Simulation summary

| Crystal | Space group | Method | Result |
|---|---|---|---|
| Li3Co2O5 | C2 | r2SCAN+U | largest atomic moment 0.92 μB; magnetisation 0.00 T; lead of parallel spins over the best other order -2 meV per magnetic atom |
| Fe3B2 | Pnma | DFT-PBE | largest atomic moment 1.95 μB; magnetisation 1.13 T; size of the spin polarisation at Fermi level 25 %; lead of parallel spins over the best other order 38 meV per magnetic atom |
| CrPt6Ge | Fm-3m | DFT-PBE | largest atomic moment 2.90 μB; magnetisation 0.29 T; size of the spin polarisation at Fermi level 40 %; lead of parallel spins over the best other order 63 meV per magnetic atom |
| C15 CaIr2 | - | DFT-r2SCAN | largest atomic moment 0.24 μB; magnetisation 0.10 T; size of the spin polarisation at Fermi level 2 %; lead of parallel spins over the best other order 5 meV per magnetic atom |
| Ti8O11 | P1 | r2SCAN+U | largest atomic moment 0.85 μB; magnetisation 0.00 T |
| Pd8Au | I4/mmm | DFT-r2SCAN | largest atomic moment 0.33 μB; magnetisation 0.21 T; size of the spin polarisation at Fermi level 53 %; lead of parallel spins over the best other order 4 meV per magnetic atom |
| LiVI3 | P6322 | r2SCAN+U+rVV10 | largest atomic moment 2.66 μB; magnetisation 0.00 T; lead of parallel spins over the best other order -65.8 meV per magnetic atom |
| Rb2MgCrF6 | P4/mmm | r2SCAN+U | largest atomic moment 3.17 μB; magnetisation 0.00 T; lead of parallel spins over the best other order -9 meV per magnetic atom |
| GaCr2AsO8 | Imm2 | DFT-r2SCAN | largest atomic moment 1.77 μB; magnetisation 0.41 T; size of the spin polarisation at Fermi level 100 %; lead of parallel spins over the best other order 25 meV per magnetic atom |
| KNiCl3 | P63/mmc | r2SCAN+rVV10 | largest atomic moment 1.58 μB; magnetisation 0.00 T; lead of parallel spins over the best other order -13 meV per magnetic atom |
| Cs2PdAs2 | Cmcm | r2SCAN+rVV10 | largest atomic moment 0.14 μB; magnetisation 0.06 T; size of the spin polarisation at Fermi level 47 %; lead of parallel spins over the best other order 19 meV per magnetic atom |
| ZrTi3Sb2 | P-3m1 | DFT-r2SCAN | largest atomic moment 1.07 μB; magnetisation 0.00 T; size of the spin polarisation at Fermi level 0.0 %; lead of parallel spins over the best other order -62 meV per magnetic atom |